SrAlO3 (Pm-3m) | DFT (r2SCAN) | bulk modulus K 167 GPa